Calculated properties

KPN2 [#227] by r²SCAN -> volume 12.8 Å³ per atom
CaBePH [#156] by MACE-MPA-0 (machine-learned potential) -> volume 13.6 Å³ per atom
K2TaBiO6 [#225] by LDA -> volume 13.4 Å³ per atom
TiIrP [P-62m] by LDA -> volume 13.5 Å³ per atom
Se5S3 [P1] by LDA -> volume 24.4 Å³ per atom
HfTi3N2 [#74] by HSE12+SOC -> volume 12.9 Å³ per atom
Mo2RuAl9 [#149] by r²SCAN -> volume 14.9 Å³ per atom
CdSc4Zr [P4/mmm] by PBEsol -> volume 22.5 Å³ per atom